{"formula": "YAlSn", "sg": "P-6m2", "xc": "DFT-HSE06", "N(E) within ~0.2 eV of EF [states/eV per atom]": 0.133, "isotropic shear modulus μ (Hill approximation) [GPa]": 36.98, "aggregate Young's modulus Y (VRH) [GPa]": 94.09, "elastic stiffness coefficient c11 [GPa]": 130.7, "elastic stiffness coefficient c12 [GPa]": 78.15, "elastic stiffness coefficient c13 [GPa]": 31.64}
{"formula": "AuIrO2", "sg": "P63/mmc", "xc": "LDA+U", "remark": "doubtful", "mean high-frequency relative permittivity": 13.15, "n_avg (long-wavelength limit, mean over directions)": 3.627}
{"formula": "L12 trinickel aluminide", "case": "uniaxial strain ∥ [001]: +1%", "xc": "DFT-r2SCAN", "volume [Å^3/atom]": 11}
{"formula": "Ca3STe2", "sg": "I4/mmm", "xc": "DFT-r2SCAN", "ρ_calc [g/cm³]": 3.810, "average nearest-neighbor distance [angstrom]": 2.971, "length of lattice vector a [angstrom]": 4.388, "length of lattice vector c [angstrom]": 18.45, "mean distance between the calcium site and the 6 closest atoms [angstrom]": 3.097}
{"formula": "BaZn2AlSn", "sg": "I4mm", "xc": "DFT-r2SCAN", "bulk resistivity at room temperature [μΩ cm]": 27}
{"formula": "Ni6SbAs", "sg": "Cmmm", "xc": "DFT-r2SCAN", "volume [Å^3/atom]": 12}
{"formula": "TiSHI", "sg": "R3m", "xc": "rVV10", "bulk elastic modulus [GPa]": 47}
{"formula": "Ca4Sc4Ga2O13", "sg": "I-42m", "xc": "DFT-r2SCAN", "static dielectric constant": 7}
{"formula": "RbK2NaI4", "sg": "P2/m", "xc": "DFT (LDA)", "formation enthalpy [eV atom⁻¹]": -1.7}
{"formula": "Pt5Mg", "sg": "P4/mmm", "xc": "EAM (force field)", "remark": "without LO-TO splitting", "highest phonon wavenumber at q = 0 (without LO–TO splitting) [cm⁻¹]": 248}
{"formula": "ScV2Al4", "sg": "I4/mmm", "xc": "SevenNet-0 (machine-learned potential)", "bulk elastic modulus [GPa]": 121}
{"formula": "BaHgAsH", "sg": "P4/nmm", "case": "biaxial ε∥ = -1%, (001) plane", "xc": "MGGAC", "computed band gap [eV]": 0.0}